DFT results

r²SCAN on r²SCAN+rVV10 geometries predicts that an I atom (bonded to Si of the surface) of reacted SiH2I2 (split into ClH2ISi (with Cl from the slab, with no bond to the surface) and I (on Si)) on Si(100)-(2×1):Cl with Cl–Si–Si–Cl dimers (θ = 0.85 nm⁻²) (remark: other products may be lower) has a Bader atomic charge q(I) in the electronic ground state of -0.47 e, a Bader charge on core-ionised I, counting the hole's positive charge of 0.10 e and a screening electrons gained by the adsorbate with the core hole (Bader count, which overstates charge transfer) of 0.37.
r²SCAN on r²SCAN+rVV10 geometries gives an I atom (bonded to 3 Ir of the surface) of reacted SiH2I2 (split into HISi (on Ir and O), OH (with O from the slab, with no bond to the surface) and I (on Ir)) on Ir(111)-(2×2) with 0.25 ML of O in fcc sites (θ = 0.98 nm⁻²) (remark: other products may be lower) a Bader atomic charge q(I) in the electronic ground state of 0.05 e, a Bader charge on core-ionised I, counting the hole's positive charge of 0.19 e and a screening electrons gained by the adsorbate with the core hole (Bader count, which overstates charge transfer) of 0.89.
r²SCAN on r²SCAN+rVV10 geometries gives an I atom (in HHfI2S; bonded to Hf; one of 2 alike) of the adsorbed product of the step O-HfI3* + H2S → O-HfI2(SH)* + HI (earlier: HfI4 binds at O-H and loses I as HI) on α-cristobalite SiO2(101) surface with 4.9 single silanol groups per nm² (θ = 0.61 nm⁻²) (remark: the product may have lower forms) a Bader atomic charge q(I) in the electronic ground state of -0.50 e, a Bader charge on core-ionised I, counting the hole's positive charge of 0.16 e, a screening electrons gained by the adsorbate with the core hole (Bader count, which overstates charge transfer) of 0.14 and a range of initial-state I 3d5/2 core-level shifts among like atoms (max − min) of 0.31 eV.
r2SCAN gives I_i diffusion in TiN in #225 (at rest I takes a site of N and pushes that atom out, at the highest saddle for diffusion in three dimensions, I next to 3 N and 3 Ti, host N/Ti displaced off the lattice sites) a net Bader charge of iodine of 0.27 e and a QTAIM atomic basin volume of I of 17.0 Å^3.
r²SCAN on r²SCAN+rVV10 geometries predicts that an I atom (in ISi; bonded to Si) of reacted SiI4 (split into ISi (on Rh) and 3 × I (on Rh)) on pristine Rh(111) (θ = 1.01 nm⁻²) (remark: other products may be lower) has a Bader atomic charge q(I) in the electronic ground state of -0.53 e.
r²SCAN on r²SCAN+rVV10 geometries predicts that an I atom (bonded to Si, and to Mo of the surface) of intact adsorbed SiH2I2 on p(2×1)-O/Mo(110) (0.5 ML, threefold hollow) (θ = 0.89 nm⁻²) (remark: at best metastable, as a reacted form is lower) has a Bader atomic charge q(I) in the electronic ground state of -0.46 e, a Bader charge on core-ionised I, counting the hole's positive charge of -0.01 e and a screening electrons gained by the adsorbate with the core hole (Bader count, which overstates charge transfer) of 0.65.
r2SCAN gives I trapped at a vacancy of Sc in Al3Sc in Pm-3m (I next to 3 Sc and 9 Al, one Al atom moved from its own site to a site of Sc) a net Bader charge of iodine of -1.13 e and a QTAIM atomic basin volume of I of 28.6 Å^3.
r²SCAN on r²SCAN+rVV10 geometries gives an I atom (bonded to Ta; I-Ta 2.65 Å; one of 3 alike) of gaseous tantalum pentaiodide (TaI5) (free gas-phase molecule) a Bader atomic charge q(I) in the electronic ground state of -0.34 e and a Bader charge on core-ionised I, counting the hole's positive charge of 0.17 e.
r²SCAN on r²SCAN+rVV10 geometries gives an I atom (bonded to Si) of intact adsorbed SiH2I2 on amorphous Si3N4 bearing 4.3 NH2 groups and 4.3 NH groups per square nanometer (θ = 0.86 nm⁻²) (remark: one small patch, and a learned potential made the glass; the surface is metastable, as it has a lower form; partly dissociated, with a bond stretched by over 18%) a Bader atomic charge q(I) in the electronic ground state of -0.58 e, a Bader charge on core-ionised I, counting the hole's positive charge of 0.11 e and a screening electrons gained by the adsorbate with the core hole (Bader count, which overstates charge transfer) of 0.15.
r²SCAN on r²SCAN+rVV10 geometries predicts that an I atom (bonded to Si and Ni of the surface; one of 2 alike) of reacted SiI4 (split into I2Si (on Ni and Si) and 2 × I (on Ni and Si)) on bare NiSi(010), in the setting Pnma, whose b is the shortest axis (coverage 0.89 per nm²) (remark: the thin slab distorts; the surface is metastable, as it has a lower form; other products may be lower) has a Bader atomic charge q(I) in the electronic ground state of -0.40 e, a Bader charge on core-ionised I, counting the hole's positive charge of -0.01 e, a screening electrons gained by the adsorbate with the core hole (Bader count, which overstates charge transfer) of 0.68 and a range of initial-state I 3d5/2 core-level shifts among like atoms (max − min) of 0.25 eV.
r²SCAN on r²SCAN+rVV10 geometries gives an I atom (in HfI3; bonded to Hf; one of 3 alike) of reacted HfI4 (split into HfI3 (on F) and I (on Hf)) on fluorinated m-HfO2(-111) slab with 18.3 F atoms per nm² of surface (θ = 0.76 nm⁻²) (remark: the surface is metastable, as it has a lower form; other products may be lower) a Bader atomic charge q(I) in the electronic ground state of -0.48 e, a Bader charge on core-ionised I, counting the hole's positive charge of 0.16 e, a screening electrons gained by the adsorbate with the core hole (Bader count, which overstates charge transfer) of 0.15 and a range of initial-state I 3d5/2 core-level shifts among like atoms (max − min) of 0.05 eV.
r²SCAN on r²SCAN+rVV10 geometries gives an I atom (bonded to 2 Zr of the surface) of reacted SiH2I2 (split into SiH2 (on O and Zr), I (on Zr) and I (with no bond to the surface)) on hydroxylated monoclinic ZrO2 (-111) facet with 4.5 μ-OH groups per nm² (θ = 0.75 nm⁻²) (remark: other products may be lower) a Bader atomic charge q(I) in the electronic ground state of -0.63 e, a Bader charge on core-ionised I, counting the hole's positive charge of 0.06 e and a screening electrons gained by the adsorbate with the core hole (Bader count, which overstates charge transfer) of 0.26.
r²SCAN on r²SCAN+rVV10 geometries gives an I atom (bonded to Si; accepting an H bond from O; one of 3 alike) of intact adsorbed SiI4 on amorphous Al2O3 with 7.2 OH groups/nm² (θ = 0.90 nm⁻²) (remark: one small patch, and a learned potential made the glass; the surface is metastable, as it has a lower form; at best metastable, as a reacted form is lower) a Bader atomic charge q(I) in the electronic ground state of -0.49 e, a Bader charge on core-ionised I, counting the hole's positive charge of 0.10 e, a screening electrons gained by the adsorbate with the core hole (Bader count, which overstates charge transfer) of 0.12 and a range of initial-state I 3d5/2 core-level shifts among like atoms (max − min) of 0.23 eV.
r²SCAN on r²SCAN+rVV10 geometries predicts that an I atom (bonded to Hf, and to 3 Cu of the surface; one of 2 alike) of intact adsorbed HfI4 on pristine Cu(111) (θ = 1.14 nm⁻²) has a Bader atomic charge q(I) in the electronic ground state of -0.45 e, a Bader charge on core-ionised I, counting the hole's positive charge of -0.02 e and a screening electrons gained by the adsorbate with the core hole (Bader count, which overstates charge transfer) of 0.72.
r²SCAN on r²SCAN+rVV10 geometries gives an I atom (bonded to Ta of the surface) of reacted SiH2I2 (split into H2ISi (on Ta) and I (on Ta)) on clean cubic TaN(100) in a distorted geometry (θ = 0.65 nm⁻²) (remark: the thin slab distorts; the surface is metastable, as it has a lower form; other products may be lower) a Bader atomic charge q(I) in the electronic ground state of -0.56 e, a Bader charge on core-ionised I, counting the hole's positive charge of 0.02 e and a screening electrons gained by the adsorbate with the core hole (Bader count, which overstates charge transfer) of 0.48.
r²SCAN on r²SCAN+rVV10 geometries predicts that an I atom (in H2ISi; bonded to Si) of reacted SiH2I2 (split into H2ISi (on O) and I (on Zn)) on bare, unpassivated amorphous InGaZnO4 (θ = 0.86 nm⁻²) (remark: one small patch, and a learned potential made the glass; other products may be lower) has a Bader atomic charge q(I) in the electronic ground state of -0.57 e, a Bader charge on core-ionised I, counting the hole's positive charge of 0.12 e and a screening electrons gained by the adsorbate with the core hole (Bader count, which overstates charge transfer) of 0.16.